With r²SCAN+rVV10, we obtain for the reaction C2H5O* + H2O → EtOH + OH* at a full inhibitor layer of ethanol (bound by EtOH → C2H5O* + ½ H2; 5.9 per nm²) on bare Mo(110) slab (in-plane cell area 1.54 nm²) (remark: this method missed its lab check on layers' densities and losses; the reference surface relaxed to a lower form) a reaction energy (from the separated reactants to the adsorbed products) of -0.66 eV, a reaction energy (from the separated reactants to the separated products) of 0.27 eV, a reaction energy (from the separated reactants to the separated products, with the surface annealed) of 0.09 eV and a desorption energy of the gaseous product of 0.93 eV. With RPBE//rev-vdW-DF2, we obtain for the reaction Ru(tmm)* + O* → Ru* + CH2C(CH2)CH2O* on Ru(10-11) (tmm: trimethylenemethane) (remark: this method puts whole depositions too far uphill) a reaction energy (each species adsorbed separately) of 1.15 eV. Calculations on the reaction Mo(N(CH3)2)3N* + H* → Mo(N(CH3)2)2N* + HN(CH3)2* on Mo/N-terminated β-Mo2N(001) with rev-vdW-DF2 (remark: this method puts whole depositions too far uphill) yield a reaction energy (each species adsorbed separately) of -0.14 eV. With rev-vdW-DF2, we obtain for CH3C(CH3)O(ads) → CH3C(CH2)O(ads) + H(ads) on TiN(100) with mixed N/Ti termination (remark: not checked against measurements) a reaction energy (each species adsorbed separately) of 0.06 eV.